{"formula": "otherwise H-covered Si(110)", "case": "reaction Si3H8(g) → Si2H5* + SiH3* (dissociative adsorption) at two bonded surface atoms (bare Si and bare Si), 1.25 nm² cell", "xc": "transition-state theory on HSE06-D3(BJ)//r2SCAN+rVV10 with a ωB97M-V cluster correction", "remark": "r2SCAN+rVV10 missed its lab check on barriers; a lower path may exist", "common logarithm of the barrier-crossing frequency per free site, in s⁻¹, from the gas at 1 Torr and 400 °C": 0.8, "common logarithm of the barrier-crossing frequency per free site, in s⁻¹, from the gas at 1 Torr and 600 °C": 0.7, "common logarithm of the barrier-crossing frequency per free site, in s⁻¹, from the gas at 1 Torr and 800 °C": 0.7, "common logarithm of the barrier-crossing frequency per free site, in s⁻¹, from the gas at 1 Torr and 1000 °C": 0.7, "base-10 logarithm of the rate constant (s⁻¹) at 400 °C, with the adsorbed state as the initial state": 8.2, "base-10 logarithm of the rate constant (s⁻¹) at 600 °C, with the adsorbed state as the initial state": 9.1}
{"formula": "NiAl", "sg": "Pm-3m, No. 221", "case": "germanium incorporated on the nickel sublattice", "xc": "LAK + defect scattering theory", "remark": "not checked against measurements", "residual resistivity per atomic percent in the dilute limit [μΩ cm per at.%]": 4.51}
{"formula": "O vacancy near the interface of monoclinic-phase HfO2(001) on an amorphous SiO2 layer", "case": "0.2 Å into the monoclinic HfO2 from interface 1", "xc": "hybrid DFT (HSE06)", "remark": "one site in one model; one charge is only metastable; the defect moves or rebonds away from this site; this method missed its lab check", "defect level (+2/+1) measured from the valence band edge of monoclinic HfO2 [eV]": 6.41}
{"formula": "amorphous HfO2 (6.7 F nm⁻²)", "case": "reaction Hf(HCOO)4* → Hf vacancy + Hf(HCOO)4(g) at a top Hf atom (originally bonded to 5 F and 1 O), 1.19 nm² cell", "xc": "r2SCAN+rVV10", "remark": "not checked against measurements; a state may be metastable; one patch of a glass that a learned potential made; the surface is metastable, as it has a lower form", "energy to desorb the etch product [eV]": 5.42}